CuSbTe2 (R-3m): theory against experiment

### Lattice constant a
| source | value | notes |
|---|---|---|
| measured | 4.22 Å | Bi2Te3-like hexagonal, 298 K |
| DFT (r2SCAN) | 4.497 Å | calculated |

### Lattice constant c
| source | value | notes |
|---|---|---|
| measured | 29.9 Å | Bi2Te3-like hexagonal, 298 K |
| DFT (r2SCAN) | 24.4 Å | calculated |